crystal & space group & system & functional & result \\
\hline
orthorhombic Ba2SrO3 & Fddd & N incorporated on the O sublattice (N_O) (site 1 of 2), on 1 of 12 sublattice sites & TASK & calculated widest gap in the density of states around E_F 1.403 eV; calculated gap between the highest occupied and lowest unoccupied levels 1.403 eV \\
hexagonal WMo2C3 & P-62m & - & r²SCAN+D3(BJ)-ATM+SOC & DOS within ~0.4 eV of E_F 0.196 states/eV per atom \\